1. Zn2HgSe2S in Cmc2_1: a search for surface states (r2SCAN+rVV10) (remark: may differ on a face or cut of like energy) computed in-gap extent of unoccupied surface states below the bulk CBM 0.00 eV, computed extent of occupied surface states into the band gap 0.00 eV, computed energy range of the band gap covered by surface states 0.00 eV
2. Zn4LaCa in Imm2: r2SCAN+rVV10 modulus of rigidity (G) 22 GPa, E-modulus 58 GPa
3. RuTiO4(010) slab in Cmmm: r²SCAN vacuum work function 5.73 eV
4. NiMo2WB3(001) slab in Cmcm, no spin: r²SCAN vacuum work function 4.65 eV
5. TiPtSi in Pnma, (101) surface: r2SCAN+rVV10 vacuum work function 4.23 eV
6. Nb48Si15Sb in P1: r²SCAN compression modulus 188 GPa
7. In5CuTe8 in C2, gap: HSE06, wavelength: 589, thickness: 500: r2SCAN with independent particles and HSE06's gap, at long wavelengths n(0) (IPA) 3.07, independent-particle birefringence Δn in the long-wavelength limit 0.076
8. Ga2Sr2O5 in Ima2: r2SCAN+rVV10 magnetic moment per atom 0.00 μB per atom